## Li-Sr-Al compound LiSrAl2 [Cmcm]
r2SCAN+rVV10 results
bulk modulus B0: 35 GPa

## potassium lanthanum telluride (KLaTe2) [R-3m]
r2SCAN+rVV10 results
bulk modulus B0: 29 GPa

## LiMgTiWO6 [R3]
r2SCAN+rVV10 results
bulk modulus B0: 173 GPa

## GeSbSe [C2/m]
r2SCAN+rVV10 results
bulk modulus B0: 25 GPa

## ordered ZnTe0.25S0.75 [I-42m]
r2SCAN+rVV10 results
bulk modulus B0: 72 GPa

## Li15Cu9Ti8Ge4O36 [P-1]
r2SCAN+U results
bulk modulus B0: 115 GPa

## PdBe2 [P63/mmc]
DFT-r2SCAN results
bulk modulus B0: 173 GPa

## lithium titanium oxide (Li2TiO2) [P63/mmc]
DFT-r2SCAN results
bulk modulus B0: 138 GPa